Computed values

[HSE06+D3] n-butane (C4H10), (001)-plane biaxial strain: -1.2% (remark: doubtful): directionally averaged hole effective mass (harmonic mean) = 3.159 m0
[DFT-PBEsol] hafnium(IV) silicate (Cmmm, orthorhombic): directionally averaged hole effective mass (harmonic mean) = 1.650 m0
[AM05] Ag2GaAsSe4 (I-4, tetragonal): directionally averaged hole effective mass (harmonic mean) = 0.622 m0, median ħω of optical transitions = 2.758 eV
[DFT-PBEsol] Cd2SnSiP4 (I-4, tetragonal): directionally averaged hole effective mass (harmonic mean) = 0.295 m0
[DFT-r2SCAN] dimagnesium silicate (P-3m1, trigonal): directionally averaged hole effective mass (harmonic mean) = 3.384 m0
[mBEEF] Cs2SnCl5Br (I4mm) (remark: doubtful): directionally averaged hole effective mass (harmonic mean) = 1.844 m0
[MVS] C10H24Cu2N4O8 (P-1), at 8 GPa (remark: not the ground state; doubtful: the gap is so narrow that the bands may be inverted): directionally averaged hole effective mass (harmonic mean) = 2.426 m0
[DFT-r2SCAN] BaSrSn2Se4 (P2/m, monoclinic) (remark: doubtful): directionally averaged hole effective mass (harmonic mean) = 0.335 m0
[DFT-PBEsol] Pb2Hg2SSe3 (P3m1, trigonal): directionally averaged hole effective mass (harmonic mean) = 0.513 m0
[DFT (LDA)] C2H6Cd (P21/c) (remark: doubtful): directionally averaged hole effective mass (harmonic mean) = 1.687 m0
[r²SCAN+D3(BJ)] thiourea (thiocarbamide) (Pnma, orthorhombic), uniaxial strain ∥ [001]: +1.2% (remark: doubtful): directionally averaged hole effective mass (harmonic mean) = 1.282 m0
[DFT (LDA)] CaZnCdWO6 (R3, rhombohedral): directionally averaged hole effective mass (harmonic mean) = 2.565 m0
[DFT-PBEsol] Ag2CuPO4 (P1), -1.6% uniaxial strain along [001]: directionally averaged hole effective mass (harmonic mean) = 2.287 m0, ΔE vs. the undeformed cell = 0.786 meV/atom, uniaxial normal stress (compression negative) = -1.074 GPa
[DFT-PBEsol] SrPbSSe (R3m, rhombohedral): directionally averaged hole effective mass (harmonic mean) = 0.343 m0, GH = 29.38 GPa, Hill Young's modulus EH = 74.30 GPa, elastic constant C11 = 88.16 GPa, elastic constant C12 = 27.63 GPa
[PBEsol+D3] C6H6BIO2 (P-1, triclinic) (remark: doubtful): directionally averaged hole effective mass (harmonic mean) = 4.591 m0
[GLLB-SC] CaIrO3-type aluminum(III) oxide, pressurized to 4.5 GPa: directionally averaged hole effective mass (harmonic mean) = 1.322 m0
[vdW-DF2] α-krypton(II) fluoride (I4/mmm, tetragonal), pressurized to 1 GPa (remark: doubtful): directionally averaged hole effective mass (harmonic mean) = 2.946 m0
[DFT-PBEsol] PbZrTi2O7 (P2_1/m, monoclinic), in the PbHf2ZrO7 lattice: directionally averaged hole effective mass (harmonic mean) = 2.044 m0
[DFT (LDA)] Sn2Ge2SeTe3 (Pm, monoclinic): directionally averaged hole effective mass (harmonic mean) = 0.320 m0
[LDA+U] Sr2ZrTiO6 (Fm-3m, cubic) (remark: doubtful): directionally averaged hole effective mass (harmonic mean) = 1.173 m0
[DFT-r2SCAN] Cd2Hf7O16 (R-3, rhombohedral) (remark: doubtful): directionally averaged hole effective mass (harmonic mean) = 6.632 m0
[mBJ] Na5BiO5 (C2/m, monoclinic) (remark: doubtful): directionally averaged hole effective mass (harmonic mean) = 3.056 m0
[DFT-r2SCAN] HgMg4S5 (I-4, tetragonal), uniaxial strain ∥ [110]: +1.5%: directionally averaged hole effective mass (harmonic mean) = 0.765 m0, ΔE vs. the undeformed cell = 0.704 meV/atom, uniaxial normal stress (compression negative) = 0.673 GPa
[DFT-r2SCAN] RbAu3S2 (C2/m, monoclinic) (remark: doubtful): directionally averaged hole effective mass (harmonic mean) = 1.492 m0
[DFT-PBEsol] BaSrCa4P2Bi2 (I4mm, tetragonal): directionally averaged hole effective mass (harmonic mean) = 0.373 m0, GH = 14.42 GPa, Hill Young's modulus EH = 37.03 GPa, elastic constant C11 = 64.24 GPa, elastic constant C12 = 22.51 GPa
[r²SCAN+D4] C14H10P4 (P-1) (remark: doubtful): directionally averaged hole effective mass (harmonic mean) = 1.795 m0
[revTPSS] BeAs2 (C2/c), at 8 GPa: directionally averaged hole effective mass (harmonic mean) = 0.171 m0
[DFT (LDA)] Cs2InCl5 (P4/mmm, tetragonal) (remark: doubtful): directionally averaged hole effective mass (harmonic mean) = 1.266 m0
[WC] KMg4Sb3 (R-3m): directionally averaged hole effective mass (harmonic mean) = 0.261 m0
[DFT-r2SCAN] orthorhombic perovskite potassium metaniobate, strained +1.5% in shear between [001] and [100] (remark: doubtful): directionally averaged hole effective mass (harmonic mean) = 1.611 m0
[DFT-r2SCAN] BaPdS2 (Cmcm, orthorhombic), (001)-plane biaxial strain: -1% (remark: doubtful): directionally averaged hole effective mass (harmonic mean) = 1.191 m0
[DFT-r2SCAN] kesterite CZSiS: directionally averaged hole effective mass (harmonic mean) = 1.143 m0, GH = 38.78 GPa, Hill Young's modulus EH = 101.3 GPa, elastic constant C11 = 119.8 GPa, elastic constant C12 = 68.31 GPa